Simulation summary

## RbBaI3 in Pnma
r2SCAN results
calculated energy gap: 4.03 eV